IrI2Br (space group C2/m) by r²SCAN+rVV10 -> ⟨q$_{Bader}$⟩(Ir) 0.33 e, ⟨q$_{Bader}$⟩(I) -0.02 e, ⟨q$_{Bader}$⟩(Br) -0.29 e
Zn$_{6}$Ga$_{5}$ intermetallic (space group C2/m) by DFT-r2SCAN -> ⟨q$_{Bader}$⟩(Zn) 0.00 e, ⟨q$_{Bader}$⟩(Ga) 0.00 e
calcium gold oxide CaAu$_{2}$O$_{4}$ (space group I4$_{1}$/a) by DFT-r2SCAN -> ⟨q$_{Bader}$⟩(Ca) 1.65 e, ⟨q$_{Bader}$⟩(Au) 1.14 e, ⟨q$_{Bader}$⟩(O) -0.98 e
Yb4Os6O19 (space group I23) by DFT-r2SCAN -> ⟨q$_{Bader}$⟩(Yb) 2.08 e, ⟨q$_{Bader}$⟩(Os) 2.14 e, ⟨q$_{Bader}$⟩(O) -1.11 e
magnesium nickel palladium fluoride MgNiPdF$_{6}$ (space group P4$_{2}$nm) by r²SCAN+U -> ⟨q$_{Bader}$⟩(Mg) 1.80 e, ⟨q$_{Bader}$⟩(Ni) 1.51 e, ⟨q$_{Bader}$⟩(Pd) 1.34 e, ⟨q$_{Bader}$⟩(F) -0.77 e
cesium sodium phosphide Cs$_{2}$NaP$_{7}$ (space group P2$_{1}$/c) by r²SCAN+rVV10 -> ⟨q$_{Bader}$⟩(Cs) 0.79 e, ⟨q$_{Bader}$⟩(Na) 0.84 e, ⟨q$_{Bader}$⟩(P) -0.35 e
Ca2Ag4Ga5 (space group Immm) by DFT-r2SCAN -> ⟨q$_{Bader}$⟩(Ca) 1.40 e, ⟨q$_{Bader}$⟩(Ag) -0.51 e, ⟨q$_{Bader}$⟩(Ga) -0.15 e
Rb$_{2}$GeTe$_{2}$Se (space group C2/m) by r²SCAN+rVV10 -> ⟨q$_{Bader}$⟩(Rb) 0.80 e, ⟨q$_{Bader}$⟩(Ge) 0.71 e, ⟨q$_{Bader}$⟩(Te) -0.76 e, ⟨q$_{Bader}$⟩(Se) -0.79 e
double perovskite IrMgNd$_{2}$O$_{6}$ by DFT-r2SCAN -> ⟨q$_{Bader}$⟩(Nd) 2.21 e, ⟨q$_{Bader}$⟩(Mg) 1.76 e, ⟨q$_{Bader}$⟩(Ir) 1.69 e, ⟨q$_{Bader}$⟩(O) -1.31 e
RuLaPF (space group P4/nmm) by DFT-r2SCAN -> ⟨q$_{Bader}$⟩(La) 1.87 e, ⟨q$_{Bader}$⟩(Ru) -0.27 e, ⟨q$_{Bader}$⟩(P) -0.75 e, ⟨q$_{Bader}$⟩(F) -0.85 e
BaAg$_{4}$Al$_{4}$ intermetallic (space group P4$_{2}$/nmc) by DFT-r2SCAN -> ⟨q$_{Bader}$⟩(Ba) 1.24 e, ⟨q$_{Bader}$⟩(Ag) -1.23 e, ⟨q$_{Bader}$⟩(Al) 0.92 e
ordered ZrSb$_{0.5}$P$_{0.5}$ (space group P6$_{3}$/mmc) by DFT-r2SCAN -> ⟨q$_{Bader}$⟩(Zr) 1.59 e, ⟨q$_{Bader}$⟩(Sb) -1.27 e, ⟨q$_{Bader}$⟩(P) -1.91 e
calcium platinum zinc silicide Ca$_{2}$Pt$_{3}$ZnSi$_{4}$ (space group P$\bar{4}$m2) by DFT-r2SCAN -> ⟨q$_{Bader}$⟩(Ca) 1.42 e, ⟨q$_{Bader}$⟩(Pt) -1.90 e, ⟨q$_{Bader}$⟩(Zn) 0.17 e, ⟨q$_{Bader}$⟩(Si) 0.68 e
lead indium chloride PbIn$_{2}$Cl$_{4}$ (space group Pbam) by r²SCAN+rVV10 -> ⟨q$_{Bader}$⟩(Pb) 1.32 e, ⟨q$_{Bader}$⟩(In) 0.79 e, ⟨q$_{Bader}$⟩(Cl) -0.73 e
V (space group Pmma) by DFT-r2SCAN -> ⟨q$_{Bader}$⟩(V) 0.00 e
potassium yttrium manganese sulfide KYMnS$_{3}$ (space group Cmcm) by r²SCAN+rVV10 -> ⟨q$_{Bader}$⟩(K) 0.84 e, ⟨q$_{Bader}$⟩(Y) 2.01 e, ⟨q$_{Bader}$⟩(Mn) 1.10 e, ⟨q$_{Bader}$⟩(S) -1.32 e
Ra3SrBi2O9 (space group P-3m1) by DFT-r2SCAN -> ⟨q$_{Bader}$⟩(Ra) 1.64 e, ⟨q$_{Bader}$⟩(Sr) 1.59 e, ⟨q$_{Bader}$⟩(Bi) 2.54 e, ⟨q$_{Bader}$⟩(O) -1.29 e
Rh2TiSb (space group I4/mmm) by DFT-r2SCAN -> ⟨q$_{Bader}$⟩(Rh) -0.72 e, ⟨q$_{Bader}$⟩(Ti) 1.44 e, ⟨q$_{Bader}$⟩(Sb) 0.01 e
KLiMoCl6 (space group Cc) by r²SCAN+U+rVV10 -> ⟨q$_{Bader}$⟩(K) 0.88 e, ⟨q$_{Bader}$⟩(Li) 0.91 e, ⟨q$_{Bader}$⟩(Mo) 2.03 e, ⟨q$_{Bader}$⟩(Cl) -0.64 e
La3TiAl8 (space group R3m) by DFT-r2SCAN -> ⟨q$_{Bader}$⟩(La) 1.06 e, ⟨q$_{Bader}$⟩(Ti) 0.90 e, ⟨q$_{Bader}$⟩(Al) -0.51 e
Cr$_{2}$CuO$_{4}$H (space group P$\bar{6}$m2) by r²SCAN+U -> ⟨q$_{Bader}$⟩(Cu) 0.60 e, ⟨q$_{Bader}$⟩(Cr) 1.86 e, ⟨q$_{Bader}$⟩(O) -1.24 e, ⟨q$_{Bader}$⟩(H) 0.65 e
lanthanum scandium zirconium phosphide La$_{2}$ScZrP$_{4}$ (space group P2/m) by DFT-r2SCAN -> ⟨q$_{Bader}$⟩(La) 1.62 e, ⟨q$_{Bader}$⟩(Sc) 1.72 e, ⟨q$_{Bader}$⟩(Zr) 1.87 e, ⟨q$_{Bader}$⟩(P) -1.70 e
rock-salt HoTe (space group Fm$\bar{3}$m) by r²SCAN+rVV10 -> ⟨q$_{Bader}$⟩(Ho) 1.54 e, ⟨q$_{Bader}$⟩(Te) -1.54 e
HfRhPdPt intermetallic (space group Pmmm) by DFT-r2SCAN -> ⟨q$_{Bader}$⟩(Hf) 1.87 e, ⟨q$_{Bader}$⟩(Rh) -0.50 e, ⟨q$_{Bader}$⟩(Pd) -0.45 e, ⟨q$_{Bader}$⟩(Pt) -0.92 e
vanadium platinum silicide VPtSi (space group Pnma) by DFT-r2SCAN -> ⟨q$_{Bader}$⟩(V) 1.15 e, ⟨q$_{Bader}$⟩(Pt) -1.78 e, ⟨q$_{Bader}$⟩(Si) 0.63 e
Cs$_{4}$PaO$_{11}$C$_{3}$ (space group C2/c) by DFT-r2SCAN -> ⟨q$_{Bader}$⟩(Cs) 0.90 e, ⟨q$_{Bader}$⟩(Pa) 2.99 e, ⟨q$_{Bader}$⟩(C) 2.33 e, ⟨q$_{Bader}$⟩(O) -1.24 e
manganese gold bromide MnAu$_{2}$Br$_{6}$ (space group C2/c) by r²SCAN+U+rVV10 -> ⟨q$_{Bader}$⟩(Mn) 1.36 e, ⟨q$_{Bader}$⟩(Au) 0.39 e, ⟨q$_{Bader}$⟩(Br) -0.36 e
K2AgTaSe4 (space group Fddd) by r²SCAN+rVV10 -> ⟨q$_{Bader}$⟩(K) 0.84 e, ⟨q$_{Bader}$⟩(Ag) 0.21 e, ⟨q$_{Bader}$⟩(Ta) 1.76 e, ⟨q$_{Bader}$⟩(Se) -0.91 e
monoclinic Cr$_{2}$NaK$_{3}$O$_{8}$ by DFT-r2SCAN -> ⟨q$_{Bader}$⟩(K) 0.88 e, ⟨q$_{Bader}$⟩(Na) 0.89 e, ⟨q$_{Bader}$⟩(Cr) 2.17 e, ⟨q$_{Bader}$⟩(O) -0.98 e
NaAlSe$_{2}$O$_{8}$ (space group C2/m) by DFT-r2SCAN -> ⟨q$_{Bader}$⟩(Na) 0.91 e, ⟨q$_{Bader}$⟩(Al) 2.62 e, ⟨q$_{Bader}$⟩(Se) 3.04 e, ⟨q$_{Bader}$⟩(O) -1.20 e
LiRhGa2 (space group Fm-3m) by DFT-r2SCAN -> ⟨q$_{Bader}$⟩(Li) 0.85 e, ⟨q$_{Bader}$⟩(Rh) -1.21 e, ⟨q$_{Bader}$⟩(Ga) 0.18 e
Zn2NiTeO6 (space group C2/c) by r²SCAN+U -> ⟨q$_{Bader}$⟩(Zn) 1.39 e, ⟨q$_{Bader}$⟩(Ni) 1.29 e, ⟨q$_{Bader}$⟩(Te) 3.40 e, ⟨q$_{Bader}$⟩(O) -1.25 e